crystal, space group, theory, result, observed
Ta11Mo, Immm, PET-MAD-S 1.6 (machine-learned potential), shear modulus (Hill average) 45.40 GPa; Young's modulus (Hill average) 123.2 GPa; Poisson's ratio (Hill average) 0.357; longitudinal speed of sound in a polycrystal 3.558 km/s; transverse speed of sound in a polycrystal 1.679 km/s; elastic Debye temperature 214.9 K, -
CrB, P63/mmc, vdW-DF-cx, formation energy 0.02 eV per atom, "CrB (orthorhombic, Cmcm): formation enthalpy = -75.4 kJ/mol"